Simulation summary

near-interface N_O plus H in an a-SiO$_{2}$/a-InGaZnO$_{4}$ stack, a-InGaZnO$_{4}$ side of interface 1, d = 1.3 Å; HSE06 (remark: one site in one model; includes a wider rearrangement of the stack; the passivant doesn't stay bonded at the defect; its depth differs with its charge; not checked against measurements); E$_{b}$(H) at constant q = +2 (vs. free H atom, E$_{b}$ > 0 means bound): 4.17 eV
an N dangling bond (backed by two Si) with added H near the interface of Si3N4 on the polar faces of Al0.25Ga0.75N, 4.6 Å into the amorphous Si3N4 from interface 2, the N face, (000-1), of Al0.25Ga0.75N against Si3N4; HISS (remark: one site in one model; a lower structure may be missing; not checked against measurements); E$_{b}$(H) at constant q = 0 (vs. free H atom, E$_{b}$ > 0 means bound): 4.80 eV; E$_{b}$ vs. free H atom (E$_{F}$ = E$_{v}$ + E$_{g}$/2 in Al$_{0.25}$Ga$_{0.75}$N, > 0 if bound): 4.53 eV; H binding energy relative to the gas-phase atom (positive when bound, electron chemical potential at the Al$_{0.25}$Ga$_{0.75}$N CBM): 2.22 eV
V_O–H pair near the orthorhombic HfO$_{2}$(100)/amorphous SiO$_{2}$ heterointerface, 0.7 Å deep in the o-phase HfO$_{2}$, relative to interface 1; HISS (remark: one site in one model; the defect moves or rebonds away from this site; the passivant doesn't stay bonded at the defect; its depth differs with its charge; not checked against measurements); E$_{b}$(H) at constant q = +2 (vs. free H atom, E$_{b}$ > 0 means bound): -0.11 eV; binding energy (positive if bound) relative to a free H atom (Fermi level at the VBM of orthorhombic HfO2): 6.30 eV; binding energy (positive if bound) relative to a free H atom (Fermi level at mid-gap of orthorhombic HfO2): 2.84 eV
F on N's site with added H near the interface of Si3N4 on the polar faces of GaN, 3.2 Å into the GaN from interface 1, the Ga face, (0001), of GaN against Si3N4; r2SCAN (remark: one site in one model; not checked against measurements); E$_{b}$(H) at constant q = +1 (vs. free H atom, E$_{b}$ > 0 means bound): 2.70 eV; E$_{b}$ vs. free H atom (E$_{F}$ = E$_{v}$ + E$_{g}$/2 in GaN, > 0 if bound): 1.82 eV; H binding energy relative to the gas-phase atom (positive when bound, electron chemical potential at the GaN CBM): 2.17 eV